Relaxed structures from a DFT study of Mo on Ga's site in GaAs (F-43m)

They can include metastable forms, forms that only their symmetry keeps from distorting, and reference structures, such as a clean host or a free molecule. Many lattices were held, and may come from another functional. Learned potentials proposed many of the starting structures, and made any amorphous part.

A supercell with the defect (108 As, 107 Ga and 1 Mo atoms, charge -1), relaxed in r2SCAN:
216
Lattice="0 0 -17.0037 17.0042 0 0 0 -17.0043 0" pbc="T T T"
Ga 2.832 -14.176 -16.987
Ga 14.172 -2.833 -16.986
As 1.405 -15.604 -15.6
As 7.083 -15.588 -15.589
As 12.757 -15.586 -15.586
As 9.919 -12.753 -15.587
As 15.586 -12.757 -15.586
As 4.257 -12.746 -15.588
As 1.416 -9.921 -15.588
As 7.087 -9.917 -15.586
As 12.753 -9.92 -15.586
As 4.251 -7.085 -15.586
As 9.917 -7.087 -15.586
As 15.588 -7.084 -15.587
As 7.085 -4.25 -15.587
As 12.745 -4.258 -15.586
As 1.418 -4.248 -15.585
As 4.248 -1.418 -15.587
As 9.92 -1.416 -15.588
As 15.6 -1.407 -15.596
Ga 2.833 -16.988 -14.172
Ga 0.018 -14.174 -14.172
Ga 5.667 -14.169 -14.17
Ga 11.342 -14.175 -14.175
Ga 2.835 -11.337 -14.169
Ga 8.503 -11.337 -14.171
Ga 14.176 -11.342 -14.175
Ga 0 -8.503 -14.17
Ga 5.668 -8.502 -14.17
Ga 11.337 -8.503 -14.17
Ga 2.829 -5.663 -14.175
Ga 8.501 -5.667 -14.17
Ga 14.169 -5.668 -14.169
Ga 5.663 -2.829 -14.175
Ga 11.336 -2.835 -14.169
Ga 16.987 -2.835 -14.168
Ga 8.502 0.001 -14.171
Ga 14.174 -0.016 -14.171
As 9.919 -15.586 -12.753
As 15.586 -15.586 -12.756
As 7.086 -12.753 -12.753
As 12.754 -12.755 -12.754
As 4.252 -9.918 -12.752
As 9.919 -9.92 -12.753
As 15.586 -9.92 -12.753
As 1.418 -7.085 -12.752
As 7.084 -7.084 -12.753
As 12.752 -7.086 -12.752
As 9.917 -4.252 -12.752
As 4.249 -4.249 -12.755
As 1.417 -1.418 -12.756
As 7.085 -1.417 -12.754
As 4.259 -15.587 -12.745
As 1.417 -12.746 -12.746
As 15.586 -4.26 -12.744
As 12.745 -1.416 -12.746
Ga 2.834 -14.17 -11.337
Ga 8.503 -14.171 -11.337
Ga 14.175 -14.176 -11.341
Ga 0.001 -11.334 -11.332
Ga 5.668 -11.337 -11.336
Ga 11.339 -11.339 -11.338
Ga 2.834 -8.502 -11.336
Ga 8.502 -8.502 -11.336
Ga 14.171 -8.503 -11.336
Ga -0.001 -5.673 -11.331
Ga 5.665 -5.666 -11.339
Ga 11.336 -5.668 -11.336
Ga 2.829 -2.829 -11.341
Ga 8.501 -2.833 -11.337
Ga 14.169 -2.834 -11.337
Ga 0 0 -11.345
Ga 5.672 0.001 -11.332
Ga 11.333 -0.001 -11.332
As 1.416 -15.588 -9.92
As 7.087 -15.587 -9.917
As 12.753 -15.586 -9.919
As 4.251 -12.753 -9.918
As 9.919 -12.753 -9.919
As 15.586 -12.753 -9.919
As 1.418 -9.918 -9.917
As 7.085 -9.919 -9.919
As 12.753 -9.92 -9.919
As 4.251 -7.085 -9.919
As 9.918 -7.085 -9.919
As 15.587 -7.088 -9.916
As 1.417 -4.251 -9.919
As 7.084 -4.251 -9.92
As 12.752 -4.252 -9.918
As 4.251 -1.418 -9.919
As 9.917 -1.418 -9.917
As 15.587 -1.416 -9.92
Ga 0 -14.171 -8.502
Ga 5.668 -14.171 -8.501
Ga 11.337 -14.171 -8.502
Ga 2.834 -11.338 -8.5
Ga 8.502 -11.337 -8.502
Ga 14.171 -11.337 -8.502
Ga 0.001 -8.503 -8.501
Ga 5.668 -8.502 -8.502
Ga 11.337 -8.502 -8.502
Ga 2.834 -5.667 -8.503
Ga 8.502 -5.667 -8.502
Ga 14.171 -5.668 -8.501
Ga -0.001 -2.833 -8.502
Ga 5.667 -2.833 -8.503
Ga 11.337 -2.833 -8.501
Ga 2.833 0 -8.502
Ga 8.502 0 -8.502
Ga 14.171 0 -8.502
As 4.251 -15.586 -7.085
As 9.917 -15.586 -7.087
As 15.588 -15.588 -7.083
As 1.417 -12.753 -7.085
As 7.085 -12.753 -7.085
As 12.753 -12.752 -7.086
As 4.252 -9.919 -7.085
As 9.919 -9.919 -7.085
As 15.586 -9.916 -7.088
As 1.418 -7.087 -7.087
As 7.085 -7.085 -7.085
As 12.753 -7.085 -7.085
As 4.252 -4.252 -7.086
As 9.92 -4.251 -7.085
As 15.586 -4.251 -7.085
As 1.416 -1.416 -7.084
As 7.087 -1.418 -7.087
As 12.753 -1.417 -7.085
Ga 2.829 -14.176 -5.662
Ga 8.502 -14.171 -5.667
Ga 14.17 -14.169 -5.667
Ga -0.001 -11.332 -5.672
Ga 5.666 -11.339 -5.665
Ga 11.337 -11.336 -5.667
Ga 2.834 -8.503 -5.667
Ga 8.503 -8.502 -5.667
Ga 14.171 -8.501 -5.667
Ga 0.001 -5.671 -5.67
Ga 5.668 -5.668 -5.668
Ga 11.339 -5.665 -5.666
Ga 2.835 -2.835 -5.668
Ga 8.504 -2.833 -5.667
Ga 14.175 -2.829 -5.662
Ga 0.001 0 -5.657
Ga 5.671 -0.001 -5.671
Ga 11.333 0.001 -5.672
As 7.085 -15.586 -4.252
As 12.745 -15.587 -4.259
As 4.249 -12.754 -4.25
As 9.918 -12.752 -4.252
As 15.587 -12.745 -4.259
As 1.417 -9.919 -4.251
As 7.085 -9.919 -4.251
As 12.753 -9.918 -4.251
As 4.252 -7.086 -4.252
As 9.92 -7.084 -4.251
As 15.587 -7.085 -4.251
As 1.416 -4.258 -4.259
As 7.086 -4.251 -4.252
As 4.257 -1.417 -4.259
As 9.92 -1.417 -4.251
As 1.418 -15.586 -4.248
As 12.755 -4.25 -4.249
As 15.586 -1.418 -4.247
Ga 14.171 -16.988 -2.834
Ga 5.662 -14.175 -2.829
Ga 11.338 -14.169 -2.834
Ga 16.987 -14.171 -2.833
Ga 2.828 -11.342 -2.828
Ga 8.502 -11.337 -2.833
Ga 14.17 -11.337 -2.834
Ga 0 -8.503 -2.832
Ga 5.668 -8.503 -2.833
Ga 11.337 -8.501 -2.833
Ga 2.835 -5.668 -2.835
Ga 8.503 -5.667 -2.833
Ga 14.176 -5.663 -2.828
Ga 0.017 -2.833 -2.83
Ga 5.667 -2.834 -2.835
Ga 11.342 -2.829 -2.829
Ga 2.832 -0.018 -2.831
Ga 8.502 0 -2.833
As 4.247 -15.586 -1.419
As 9.921 -15.588 -1.417
As 15.595 -15.596 -1.409
As 1.417 -12.757 -1.418
As 7.084 -12.753 -1.418
As 12.745 -12.745 -1.418
As 4.251 -9.919 -1.418
As 9.917 -9.916 -1.418
As 15.588 -9.921 -1.416
As 1.417 -7.084 -1.416
As 7.088 -7.087 -1.418
As 12.753 -7.085 -1.417
As 4.259 -4.26 -1.418
As 9.919 -4.251 -1.418
As 15.586 -4.249 -1.417
As 1.406 -1.406 -1.402
As 7.083 -1.416 -1.417
As 12.757 -1.418 -1.418
Ga 8.502 -14.171 -0.001
Ga 14.17 -14.171 -0.017
Ga 0 -11.347 0.001
Ga 5.671 -11.333 0.001
Ga 11.332 -11.332 -0.001
Ga 2.834 -8.503 0
Ga 8.503 -8.502 0.001
Ga 14.171 -8.503 0.001
Ga 0 -5.66 0.001
Ga 5.672 -5.672 -0.001
Ga 11.333 -5.672 0.001
Ga 2.834 -2.834 -0.017
Ga 8.502 -2.833 -0.001
Ga 5.658 0 -0.001
Ga 11.347 -0.001 0
Mo 17.002 -0.001 0
